First-principles data

LAK on r2SCAN geometries gives an O atom (bonded to 4 Zn; to 3 Zn without the defect; 3.29 Å from the defect) at an O vacancy with one H 3.9 Å away (charge -1; as H on metal; the missing O was bonded to 4 Zn; the metals nearest to the vacant site are Zn at 1.6 Å, Zn at 1.8 Å, Zn at 1.9 Å, Zn at 2.1 Å and Zn at 2.9 Å) in amorphous GaZnO_x (Ga/Zn = 1/2) (remark: such values missed their lab check; a learned potential made the glass; it may ionize in a larger cell; metals trap two of the electrons, and in HSE06 such forms are almost never as stable as charge +1) a quadrupole coupling C_Q of ¹⁷O of -2.53 MHz.